Calculated properties

a collision-limit estimate on PBE0-D3(BJ) with Lindemann falloff run on the gas-phase reaction CH2CCCCH2 → CH2CCCCH + H (remark: not checked against measurements) finished: log10 of an upper bound on the rate constant in s⁻¹ (300 °C, in 100 Pa of N2) = -13.3